First-principles data

Crystal	Symmetry	Theory	Computed smallest direct gap [eV]	Hole mass (harmonic mean over directions) [m_e]
S	Cmme, No. 67	HSE06+D3	1.982	0.810